[r²SCAN] monoclinic Co₂Rh₂IrPt₂ (C2/m, #12): magnetisation = 0.76 T, spin polarisation at Fermi level = 0.0 %
[r²SCAN] YbZr(PO4)2 (C2): magnetisation = 0.025 T, spin polarisation at Fermi level = 21 %
[r²SCAN] tetragonal Nb₂MoCo (P4/mmm, #123): magnetisation = 0.26 T, spin polarisation at Fermi level = 45 %
[r²SCAN] tetragonal YTa₂Fe₃ (P4/mmm, #123): magnetisation = 0.13 T, spin polarisation at Fermi level = 11 %
[r²SCAN] orthorhombic ZrCr₂ (Cmcm, #63): magnetisation = 0.033 T, spin polarisation at Fermi level = -5 %
[r²SCAN+rVV10] GdYI6 (C2): magnetisation = 0.24 T
[r²SCAN+U] rhombohedral CsBe₂UF₈ (R32, #155): magnetisation = 0.17 T
[r²SCAN] orthorhombic ZrMnFe (Amm2, #38): magnetisation = 0.72 T, spin polarisation at Fermi level = 10 %
[r²SCAN] cubic TiCoNiAl (F4̄3m, #216): magnetisation = 0.46 T, spin polarisation at Fermi level = 96 %
[r²SCAN+U+rVV10] trigonal RbNiCoCl₆ (P312, #149): magnetisation = 0.10 T
[r²SCAN+rVV10] rhombohedral GaNb₄Te₈ (R3m, #160): magnetisation = 0.033 T
[r²SCAN] L21 Mn₂VSi: magnetisation = 0.26 T, spin polarisation at Fermi level = -100 %
[r²SCAN] Mo11Cr5 (Pm): magnetisation = 0.012 T, spin polarisation at Fermi level = 2 %
[r²SCAN] henmilite Ca₂Cu[B(OH)₄]₂(OH)₄ (P1̄, #2): magnetisation = 0.049 T
[r²SCAN+rVV10] triclinic C₁₆H₂₀MnN₈O₆ (P1̄, #2): magnetisation = 0.13 T
[r²SCAN] cubic Fe₁₅Co (Pm3̄m, #221): magnetisation = 2.58 T, spin polarisation at Fermi level = -65 %
[r²SCAN] tetragonal SrPuGe (P4/nmm, #129): magnetisation = 0.79 T, spin polarisation at Fermi level = 100 %
[r²SCAN] monoclinic Gd₄PtSi₃ (Pm, #6): magnetisation = 1.92 T, spin polarisation at Fermi level = 19 %
[r²SCAN] orthorhombic Sc₆Fe₂Te (Immm, #71): magnetisation = 0.070 T, spin polarisation at Fermi level = -17 %
[r²SCAN+rVV10] triclinic C₅H₁₀Cl₂CuN₄ (P1̄, #2): magnetisation = 0.050 T
[r²SCAN+U] Rb2Pu3O8(TeO3)2 (P-1): magnetisation = 0.19 T
[r²SCAN+U] monoclinic Ag₃NiF₆ (P2₁/c, #14): magnetisation = 0.087 T
[r²SCAN] cubic HfCoRhSn (F4̄3m, #216): magnetisation = 0.36 T, spin polarisation at Fermi level = 100 %
[r²SCAN+rVV10] triclinic C₃₂H₃₂CuN₂O₁₀ (P1̄, #2): magnetisation = 0.016 T